1. Al3BC3 (#185), at a temperature of 600 K: r²SCAN a-axis lattice thermal conductivity of a single 100 nm grain 13 W/m·K, κL ∥ b (within one 100 nm grain) 13 W/m·K, lattice thermal conductivity κL of an individual 100 nm crystallite along the c axis 4.7 W/m·K
2. α-KGdW2O8, at a temperature of 600 K: r²SCAN a-axis lattice thermal conductivity of a single 100 nm grain 1.4 W/m·K, κL ∥ b (within one 100 nm grain) 1.1 W/m·K, lattice thermal conductivity κL of an individual 100 nm crystallite along the c axis 1.8 W/m·K